Calculated properties

compound & space group & case & functional & remark & average electron effective mass [m₀] & lab value \\
\hline
Ta2O5 & Cm & +3% shear strain between [100] and [010] & DFT-LDA & doubtful: the differences between the cells may be largely numerical noise or rounding & 2.26 & - \\
cubic cadmium(II) fluoride & - & - & revPBE & - & 0.39 & electron mass 0.4 m_e \\
orthorhombic Ti2HfBa3O9 & Pmm2, No. 25 & +2.4% biaxial strain in (100), no Poisson relaxation & r2SCAN meta-GGA & doubtful & 0.95 & - \\
orthorhombic sodium germanate (Na2GeO3) & Cmc2_1, No. 36 & - & GLLB-SC & - & 0.55 & - \\
indium monotelluride (InTe) & - & sheet & DFT (PBE) & - & 0.34 & - \\
matlockite-type BaFCl & - & - & WC & - & 0.56 & - \\
Sr2SnTiO6 & Fm-3m & at 5 GPa & DFT (PBEsol) & doubtful & 2.96 & - \\
monoclinic SnHfS4 & C2/c, No. 15 & - & r2SCAN meta-GGA & doubtful & 1.29 & - \\
half-Heusler CoZrAs & - & - & DFT (PBEsol) & doubtful & 2.29 & - \\
monoclinic NiTiP2S6 & C2, No. 5 & - & DFT (PBEsol) & doubtful & 1.28 & - \\
rhombohedral SnHfZn2O6 & R3, No. 146 & biaxially strained by -0.8% in the (10-10) plane & DFT (PBE) & - & 0.28 & - \\
CdSnSi2O6 & C2/c & +1.2% biaxial strain in the (001) plane & r2SCAN meta-GGA & - & 1.62 & - \\
CdPbO2 & P4mm & at 1 GPa & vdW-DF-C09 & - & 0.56 & - \\
orthorhombic ordered GeTe0.5Se0.5 & Pmc2_1, No. 26 & - & GLLB-SC & - & 0.26 & - \\
orthorhombic InBN2 & Amm2, No. 38 & - & r2SCAN+rVV10 & - & 0.25 & - \\
rhombohedral ordered Ge0.2Si0.8 & R3m, No. 160 & biaxially strained by -1% in the (10-10) plane & mBJ & doubtful: the run may have ended in a false, metastable or unconverged electronic or spin state & 0.31 & - \\
Pb3CdSnS5 & I4mm & - & r2SCAN meta-GGA & doubtful: the gap is so narrow that the bands may be inverted & 0.26 & - \\
beta-SnSe & Cmcm & - & r2SCAN meta-GGA & - & 0.20 & - \\
tetragonal Ti2PbCaO6 & I4mm, No. 107 & - & DFT (PBE) & doubtful & 0.92 & - \\
aluminum trichloride (AlCl3) & - & sheet, under an in-plane biaxial strain of +1% & DFT (PBEsol) & doubtful & 1.52 & - \\
6H-silicon carbide & P6_3mc, No. 186 & biaxially strained by -0.8% in the (0001) plane & GFN1-xTB (tight binding) & - & 0.61 & unstrained SiC (6H, P63mc): electron mass 0.61 m_e \\
monoclinic Sn2OH2 & C2/m, No. 12 & +1.5% biaxial strain in (010), no Poisson relaxation & rev-vdW-DF2 & - & 0.71 & - \\
3R-copper(I) aluminate & - & biaxially strained by -0.8% in the (0001) plane & DFT (PBEsol) & - & 0.68 & - \\
hexagonal ZrSiC2 & P6_3mc, No. 186 & biaxially strained by -1% in the (0001) plane & GLLB-SC & - & 0.52 & - \\
HfGeO4 & P4/nbm & - & TASK & doubtful & 0.56 & - \\
rhombohedral lanthanum lutetium oxide (LaLuO3) & R-3c, No. 167 & - & revPBE+D3(BJ) & - & 0.58 & - \\
trigonal AlGaInP3 & P3m1, No. 156 & biaxially strained by +2.25% in the (11-20) plane & PBE+D3(BJ) & - & 0.10 & - \\
monoclinic zirconium oxide & P2_1/c, No. 14 & biaxially strained by -1% in the (010) plane & DFT (PBE) & - & 1.36 & - \\
rhombohedral IGZO (InGaZnO4) & R3m, No. 160 & - & DFT (PBEsol) & - & 0.17 & InGaZnO4 (amorphous): electron mass 0.34 m_e \\
orthorhombic Pb4SSeTe2 & Pmm2, No. 25 & +1.6% biaxial strain in (001), no Poisson relaxation & DFT (PBE) & doubtful: the result may have an error that comes from the set-up or the analysis & 0.23 & - \\
LiSe2O2Cl & Imm2 & on the lattice of LiS2O2Cl & PBE+D3(BJ) & - & 1.20 & - \\
rhombohedral Al2GaIn4P7 & R3m, No. 160 & [11-20] axis strained uniaxially by -3% & DFT (PBE) & - & 0.10 & - \\